Q: What does RPBE give for N_i at the Σ3 (111)[1-10] STGB in CsCl-type IrAl (area per solute atom of 0.62 nm²) (remark: not checked against measurements)?
A: The ΔE_seg for the preferred segregation site, vs an interstitial site in bulk IrAl (<0 = bound) is -2.22 eV.

Task: estimate the DFT (r2SCAN) result for interstitial H at the coincidence interface of IrAl(110) with Ta-terminated WC-type TaN(0001) (most stable interstitial site, one solute atom per 1.14 nm², matched at 9:16 surface cells, rotated by 5.9°, TaN strained by -0.4% and -4.2%) (remark: not checked against measurements; an idealized interface, with no sites tried inside the TaN).
Answer: solute segregation energy from a bulk interstitial position in IrAl (negative for binding) -1.64 eV